Computed values

With AMSET without the carriers' screening of phonons (r2SCAN's bands fitted to HSE06's, with spin-orbit coupling), we obtain for Nb$_{2}$Ni$_{3}$Se$_{8}$ (Pbam, orthorhombic) an AMSET hole drift mobility at room temperature of 128 cm²/(V s), a maximum p-type power factor at room temperature from AMSET of 30.5 μW/(cm K²), a thermoelectric power from AMSET for 10¹⁹ holes/cm³ at room temperature of 394 μV K⁻¹, a p-type zT_max at room temperature for an assumed κ$_{lat}$ of 0.71, an AMSET hole mobility along the second-best axis at room temperature of 112 cm²/(V s) and an inverse hole lifetime due to polar phonons in the impurity-free crystal at room temperature of 13.7 per ps. Calculations on CuCd$_{2}$GaTe$_{4}$ (I-4, tetragonal) (temperature: 300, bands: hse06, carriers: holes, doping: 19) with AMSET without the carriers' screening of phonons (r2SCAN's bands fitted to HSE06's, with spin-orbit coupling) yield an AMSET hole drift mobility at room temperature of 105 cm²/(V s), an AMSET hole mobility along the second-best axis at room temperature of 99 cm²/(V s), a fraction of hole scattering due to polar phonons in the pure crystal at room temperature of 95 %, an inverse hole lifetime due to polar phonons in the impurity-free crystal at room temperature of 33.9 per ps, a hole drift mobility μ computed using AMSET at a carrier density of 10¹⁹ cm⁻³ and 300 K of 71 cm²/(V s) and a σ (p = 10¹⁹ cm⁻³, 300 K, AMSET) of 114 S/cm. With AMSET without the carriers' screening of phonons (r2SCAN's bands fitted to HSE06's, with spin-orbit coupling), we obtain for Sr$_{4}$Cu$_{2}$O$_{7}$ (P2$_{1}$/c, monoclinic) an AMSET hole drift mobility at room temperature of 9 cm²/(V s), a maximum p-type power factor at room temperature from AMSET of 2.7 μW/(cm K²), a thermoelectric power from AMSET for 10¹⁹ holes/cm³ at room temperature of 366 μV K⁻¹, a p-type zT_max at room temperature for an assumed κ$_{lat}$ of 0.08, an AMSET hole mobility along the second-best axis at room temperature of 9 cm²/(V s) and an inverse hole lifetime due to polar phonons in the impurity-free crystal at room temperature of 107.1 per ps. Calculations on ordered MgSe$_{0.2}$S$_{0.8}$ (I4/mmm, tetragonal) with AMSET without the carriers' screening of phonons (r2SCAN's bands fitted to HSE06's, with spin-orbit coupling) yield an AMSET hole drift mobility at room temperature of 12 cm²/(V s), a maximum p-type power factor at room temperature from AMSET of 3.8 μW/(cm K²), a thermoelectric power from AMSET for 10¹⁹ holes/cm³ at room temperature of 339 μV K⁻¹, a p-type zT_max at room temperature for an assumed κ$_{lat}$ of 0.10, an AMSET hole mobility along the second-best axis at room temperature of 13 cm²/(V s) and an inverse hole lifetime due to polar phonons in the impurity-free crystal at room temperature of 107.5 per ps. With AMSET without the carriers' screening of phonons (r2SCAN's bands fitted to HSE06's, with spin-orbit coupling), we obtain for ordered KTe$_{0.5}$Se$_{1.5}$ (P2$_{1}$/c, monoclinic) an AMSET hole drift mobility at room temperature of 1 cm²/(V s), a maximum p-type power factor at room temperature from AMSET of 0.4 μW/(cm K²), a thermoelectric power from AMSET for 10¹⁹ holes/cm³ at room temperature of 391 μV K⁻¹, a p-type zT_max at room temperature for an assumed κ$_{lat}$ of 0.01, an AMSET hole mobility along the second-best axis at room temperature of 1 cm²/(V s) and an inverse hole lifetime due to polar phonons in the impurity-free crystal at room temperature of 366.8 per ps. With AMSET in r2SCAN with spin-orbit coupling, we obtain for orthorhombic indium(II) sulfide (temperature: 300, carriers: holes, doping: 19) an AMSET hole drift mobility at room temperature of 71 cm²/(V s), a thermoelectric power from AMSET for 10¹⁹ holes/cm³ at room temperature of 241 μV K⁻¹ and a maximum p-type power factor at room temperature from AMSET of 11.9 μW/(cm K²). With AMSET without the carriers' screening of phonons (r2SCAN's bands fitted to HSE06's, with spin-orbit coupling), we obtain for CdIn$_{2}$GeN$_{4}$ (Pmn2$_{1}$, orthorhombic) (temperature: 300, bands: hse06, carriers: holes, doping: 19) an AMSET hole drift mobility at room temperature of 40 cm²/(V s), an AMSET hole mobility along the second-best axis at room temperature of 27 cm²/(V s), a fraction of hole scattering due to polar phonons in the pure crystal at room temperature of 76 %, an inverse hole lifetime due to polar phonons in the impurity-free crystal at room temperature of 26.1 per ps, a hole drift mobility μ computed using AMSET at a carrier density of 10¹⁹ cm⁻³ and 300 K of 19 cm²/(V s) and a σ (p = 10¹⁹ cm⁻³, 300 K, AMSET) of 31 S/cm. With AMSET without the carriers' screening of phonons (r2SCAN's bands fitted to HSE06's, with spin-orbit coupling), we obtain for chalcopyrite cadmium germanium diphosphide (I-42d, tetragonal) an AMSET hole drift mobility at room temperature of 400 cm²/(V s), a maximum p-type power factor at room temperature from AMSET of 13.3 μW/(cm K²), a thermoelectric power from AMSET for 10¹⁹ holes/cm³ at room temperature of 198 μV K⁻¹, a p-type zT_max at room temperature for an assumed κ$_{lat}$ of 0.23, an AMSET hole mobility along the second-best axis at room temperature of 269 cm²/(V s) and an inverse hole lifetime due to polar phonons in the impurity-free crystal at room temperature of 11.8 per ps. Measurements on CdGeP2 (I-42d) find a hole mobility of 25 cm²/(V s) (chalcopyrite, 300 K).